alpha-quartz silica (P3₂21), Mg_Si-C_Si pair, energetically preferred configuration in each charge state by HSE06 (remark: not checked against measurements) => biaxial strain coefficient of the formation energy ((001) plane, tensile strain positive) in charge state -2, Fermi energy at the valence-band maximum 13 meV/%, lowest slope of formation energy vs. tensile strain among defect orientations, uniaxial stress along [100], charge -2, Fermi level at the valence band maximum -32 meV/%, maximum strain derivative of the defect formation energy over orientations, uniaxial tension along [100], charge state -2, Fermi level at the VBM 55 meV/%
α-alumina (R3̄c), La_Al-C_Al pair, energetically preferred configuration in each charge state by DD-r2SCAN (remark: the supercell may bias an open shell's anisotropy; not checked against measurements) => biaxial strain coefficient of the formation energy ((001) plane, tensile strain positive) in charge state +2, Fermi energy at the valence-band maximum -284 meV/%, lowest slope of formation energy vs. tensile strain among defect orientations, uniaxial stress along [100], charge +2, Fermi level at the valence band maximum -140 meV/%, maximum strain derivative of the defect formation energy over orientations, uniaxial tension along [100], charge state +2, Fermi level at the VBM -32 meV/%
m-hafnium oxide, Nb_Hf-Mg_Hf pair, energetically preferred configuration in each charge state by DD-r2SCAN (remark: the supercell may bias an open shell's anisotropy; not checked against measurements) => biaxial strain coefficient of the formation energy ((001) plane, tensile strain positive) in charge state -2, Fermi energy at the valence-band maximum -10 meV/%, strain coefficient of the formation energy for uniaxial stress along [100], tension positive, charge state q = -2, EF = VBM -86 meV/%
rhombohedral lanthanum aluminate, Fe_Al, energetically preferred configuration in each charge state by DD-r2SCAN (remark: rough, as the host's stress is far from linear; the supercell may bias an open shell's anisotropy; not checked against measurements) => biaxial strain coefficient of the formation energy ((001) plane, tensile strain positive) in charge state -1, Fermi energy at the valence-band maximum -268 meV/%, strain coefficient of the formation energy for uniaxial stress along [100], tension positive, charge state q = -1, EF = VBM -63 meV/%